Calculated properties

compound, symmetry, case, functional, result
Zn3Li4Ge, P-4m2, "wavelength: 633, thickness: 10", DFT (PBEsol), redness a* less yellowness b* 13
GaIr3YSi, P-6m2, -, r2SCAN meta-GGA, calculated band gap 0.0 eV
TlSnF3, P4/nmm, -, HSE06 hybrid DFT, calculated band gap 4.0 eV
NbS2Cl2, C2/m, -, r2SCAN+rVV10, density-of-states mass of the electrons 2.95 mₑ; electron mass in the lightest direction 1.30 mₑ; electron mass in the heaviest direction 3.08 mₑ; electrons' distance to the next band at their edge 0.65 eV; density-of-states mass of the holes 4.06 mₑ; hole mass in the lightest direction 1.00 mₑ
MnVSe, F-43m, -, DFT (PBE), "electron mass in the lightest direction 0.41 mₑ; electron mass in the heaviest direction 0.41 mₑ; density-of-states mass of the electrons 0.92 mₑ; electrons' distance to the next band at their edge 1.01 eV; electrons' least distance to the next band, among the states near their edge 0.89 eV; hole mass in the lightest direction 0.85 mₑ"
MgCaSi, Pnma, -, r2SCAN with independent particles and r2SCAN's gap, electronic permittivity by independent particles 16.51; spread of the onset of absorption between polarisations 0.41 eV
PbSrCl4, Pmn21, -, r2SCAN+rVV10, net moment 0.0 μB/atom
LuSF, P63/mmc, -, r2SCAN meta-GGA, net moment 0.0 μB/atom